DFT results

1. a-InGaZnO4, O atom (bonded to 3 In and 1 Zn; 2.57 Å from the defect) at interstitial H (charge -1; as H on metal; nearest metals Ga at 1.6 Å, Zn at 1.8 Å, Ga at 2.9 Å, In at 3.0 Å and Ga at 3.2 Å): r2SCAN (remark: not checked against measurements; a learned potential made the glass; usually not the lowest form at this charge; without the cell's charged background, about 0.2 eV higher per unit of positive charge; with the core hole its sign may differ) ΔEB(O 1s, initial state) with respect to the pristine-film O average -0.05 eV, O 1s binding energy shift in the initial-state approximation, relative to the same atom without the defect -0.11 eV